LAK + Boltzmann transport with a constant relaxation time predicts that YMgPd (P-62m) (r2SCAN structure) (remark: the same calculation in r2SCAN missed its lab check on Hall coefficients for a constant mean free path; the mean Hall coefficient's sign depends on the scattering that is assumed; so anisotropic that a polycrystal's value can lie far from the mean) has an ordinary low-field Hall coefficient RH for B ∥ a at 295 K (negative for electrons) of -1.13 ×10⁻¹⁰ m³/C, a low-field ordinary Hall coefficient RH at 295 K for B ∥ c of -11.1 ×10⁻¹⁰ m³/C and an ordinary Hall coefficient R0 in the weak-field limit at 295 K, averaged over directions (negative for electron-like carriers) of -4.46 ×10⁻¹⁰ m³/C. HSE06 + Boltzmann transport with a constant relaxation time predicts that Pt2Al (Pnma) (r2SCAN structure, axes b < a < c) (remark: the same calculation in r2SCAN missed its lab check on Hall coefficients for a constant mean free path; a component's sign depends on the scattering that is assumed) has an ordinary low-field Hall coefficient RH for B ∥ a at 295 K (negative for electrons) of 3.12 ×10⁻¹⁰ m³/C, a 295 K ordinary Hall coeff. (low field, B along b, − for electrons, + for holes) of 1.00 ×10⁻¹⁰ m³/C, a low-field ordinary Hall coefficient RH at 295 K for B ∥ c of 3.25 ×10⁻¹⁰ m³/C and an ordinary Hall coefficient R0 in the weak-field limit at 295 K, averaged over directions (negative for electron-like carriers) of 2.46 ×10⁻¹⁰ m³/C. r2SCAN + Boltzmann transport with a constant mean free path predicts that half-Heusler SnAuMg (r2SCAN structure) (remark: this method missed its lab check) has an ordinary Hall effect (OHE) coefficient at 295 K (weak field, negative for electrons) of 2.24 ×10⁻¹⁰ m³/C. PBEsol + Boltzmann transport with a constant relaxation time gives Sn₁₃Ni₄Ca₇ (P4/m) (r2SCAN structure) (remark: the same calculation in r2SCAN missed its lab check on Hall coefficients for a constant mean free path; so anisotropic that a polycrystal's value can lie far from the mean) an ordinary low-field Hall coefficient RH for B ∥ a at 295 K (negative for electrons) of 4.17 ×10⁻¹⁰ m³/C, a low-field ordinary Hall coefficient RH at 295 K for B ∥ c of 16.1 ×10⁻¹⁰ m³/C and an ordinary Hall coefficient R0 in the weak-field limit at 295 K, averaged over directions (negative for electron-like carriers) of 8.13 ×10⁻¹⁰ m³/C. r2SCAN with spin–orbit coupling + Boltzmann transport with a constant mean free path gives Au₂SrSi₂ (I4/mmm) (r2SCAN structure) (remark: the same calculation in r2SCAN missed its lab check) an ordinary low-field Hall coefficient RH for B ∥ a at 295 K (negative for electrons) of 0.460 ×10⁻¹⁰ m³/C, a low-field ordinary Hall coefficient RH at 295 K for B ∥ c of -1.44 ×10⁻¹⁰ m³/C and an ordinary Hall coefficient R0 in the weak-field limit at 295 K, averaged over directions (negative for electron-like carriers) of -0.171 ×10⁻¹⁰ m³/C. LAK + Boltzmann transport with a constant relaxation time gives HfOsGe (P-62m) (r2SCAN structure) (remark: the same calculation in r2SCAN missed its lab check on Hall coefficients for a constant mean free path; a component's sign depends on the scattering that is assumed; so anisotropic that a polycrystal's value can lie far from the mean) an ordinary low-field Hall coefficient RH for B ∥ a at 295 K (negative for electrons) of 0.797 ×10⁻¹⁰ m³/C, a low-field ordinary Hall coefficient RH at 295 K for B ∥ c of -19.6 ×10⁻¹⁰ m³/C and an ordinary Hall coefficient R0 in the weak-field limit at 295 K, averaged over directions (negative for electron-like carriers) of -5.99 ×10⁻¹⁰ m³/C. r2SCAN + Boltzmann transport with a constant relaxation time gives PtSrAs (P6₃/mmc) (r2SCAN structure) (remark: this method missed its lab check on Hall coefficients for a constant mean free path; so anisotropic that a polycrystal's value can lie far from the mean) an ordinary low-field Hall coefficient RH for B ∥ a at 295 K (negative for electrons) of 2.66 ×10⁻¹⁰ m³/C, a low-field ordinary Hall coefficient RH at 295 K for B ∥ c of 5.23 ×10⁻¹⁰ m³/C and an ordinary Hall coefficient R0 in the weak-field limit at 295 K, averaged over directions (negative for electron-like carriers) of 3.52 ×10⁻¹⁰ m³/C. LAK + Boltzmann transport with a constant relaxation time gives YNiSi (Pnma) (r2SCAN structure, axes b < a < c) (remark: the same calculation in r2SCAN missed its lab check on Hall coefficients for a constant mean free path; so anisotropic that a polycrystal's value can lie far from the mean) an ordinary low-field Hall coefficient RH for B ∥ a at 295 K (negative for electrons) of 5.53 ×10⁻¹⁰ m³/C, a 295 K ordinary Hall coeff. (low field, B along b, − for electrons, + for holes) of -0.954 ×10⁻¹⁰ m³/C, a low-field ordinary Hall coefficient RH at 295 K for B ∥ c of 2.98 ×10⁻¹⁰ m³/C and an ordinary Hall coefficient R0 in the weak-field limit at 295 K, averaged over directions (negative for electron-like carriers) of 2.52 ×10⁻¹⁰ m³/C.